Simulation summary

We ran r2SCAN molecular dynamics on the recoil ejection of SiH from the surface of H/Si(111) with one H atop every surface Si atom (kick along the outward normal to the group SiH as a whole, which has 3 Si-Si bonds to the surface and whose Si lies 1.50 Å below the highest atom, 1.15 nm² cell at 0 K, one trajectory after a recoil of 8.74 eV) and found that its magnetic moment summed over the atomic spheres of the SiH at 7.2 fs is 0.00 Bohr magnetons, its magnetic moment summed over the atomic spheres of the SiH at 15.06 fs is 0.00 Bohr magnetons, its magnetic moment summed over the atomic spheres of the SiH at 25.26 fs is 0.00 Bohr magnetons, its magnetic moment summed over the atomic spheres of the SiH at 37.77 fs is 0.36 Bohr magnetons, its magnetic moment summed over the atomic spheres of the SiH at 56.36 fs is 0.21 Bohr magnetons and its magnetic moment summed over the atomic spheres of the SiH at 79.9 fs is 0.25 Bohr magnetons.